{"formula": "wurtzite aluminum nitride", "case": "sodium substitutional on aluminum (Na(Al)), -1 charge state, S = 1/2, symmetry close to Cs", "xc": "DD-PBE0 on HSE06 geometries", "net spin on all the Al atoms [electrons]": 0.00, "net spin on all the N atoms [electrons]": 0.97, "net spin on all the Na atoms [electrons]": 0.03}
{"formula": "quartz-type germanium oxide", "case": "silicon substitutional on germanium neighboring an aluminum substitutional on germanium (Si(Ge)–Al(Ge)), spin-1 center in the +1 charge state, symmetry close to C1", "xc": "DD-PBE0 on HSE06 geometries", "net spin on all the Al atoms [electrons]": -0.02, "net spin on all the Ge atoms [electrons]": -0.01, "net spin on all the O atoms [electrons]": 2.04, "net spin on all the Si atoms [electrons]": -0.01}
{"formula": "sapphire (aluminium oxide)", "case": "magnesium substitutional on aluminum neighboring a gallium substitutional on aluminum (Mg(Al)–Ga(Al)), q = +2, S = 3/2, approximately C1 symmetry", "xc": "PBEsol on HSE06 geometries", "net spin on all the Al atoms [electrons]": -0.03, "net spin on all the Ga atoms [electrons]": 0.00, "net spin on all the Mg atoms [electrons]": 0.00, "net spin on all the O atoms [electrons]": 3.03}
{"formula": "zircon-type hafnium orthosilicate", "case": "titanium substitutional on hafnium neighboring an aluminum substitutional on silicon (Ti(Hf)–Al(Si)), 0 charge state, S = 1/2, symmetry close to Cs", "xc": "HSE06", "net spin on all the Al atoms [electrons]": 0.00, "net spin on all the Hf atoms [electrons]": -0.01, "net spin on all the O atoms [electrons]": 1.04, "net spin on all the Si atoms [electrons]": 0.00, "net spin on all the Ti atoms [electrons]": -0.02}
{"formula": "α-gallium(III) nitride", "case": "manganese substitutional on gallium neighboring an aluminum substitutional on gallium (Mn(Ga)–Al(Ga)), q = -1, S = 5/2, approximately C1 symmetry", "xc": "HSE06", "net spin on all the Al atoms [electrons]": 0.01, "net spin on all the Ga atoms [electrons]": 0.10, "net spin on all the Mn atoms [electrons]": 4.57, "net spin on all the N atoms [electrons]": 0.32}
{"formula": "diamond cubic Si", "sg": "Fd-3m", "case": "Al on Si's site next to Au on Si's site, charge 0, spin 1, about C3v symmetry", "xc": "DD-PBE0 on HSE06 geometries", "remark": "the ground state is unsure", "net spin on all the Al atoms [electrons]": 0.03, "net spin on all the Au atoms [electrons]": 0.29, "net spin on all the Si atoms [electrons]": 1.68}
{"formula": "4H-silicon carbide", "case": "chlorine substitutional on carbon neighboring an aluminum substitutional on silicon (Cl(C)–Al(Si)), 4H, Q = +1, total spin S = 1/2, h-site C and h-site Si, approximate Cs site symmetry", "xc": "PBEsol on HSE06 geometries", "net spin on all the Al atoms [electrons]": 0.00, "net spin on all the C atoms [electrons]": 0.29, "net spin on all the Cl atoms [electrons]": 0.02, "net spin on all the Si atoms [electrons]": 0.69}
{"formula": "sinoite (disilicon dinitride oxide)", "case": "fluorine substitutional on oxygen neighboring an aluminum substitutional on silicon (F(O)–Al(Si)), q = -1, S = 1/2, approximately C1 symmetry", "xc": "HSE06", "remark": "this charge is never the stable one", "net spin on all the Al atoms [electrons]": 0.12, "net spin on all the F atoms [electrons]": 0.15, "net spin on all the N atoms [electrons]": 0.21, "net spin on all the O atoms [electrons]": 0.03, "net spin on all the Si atoms [electrons]": 0.48}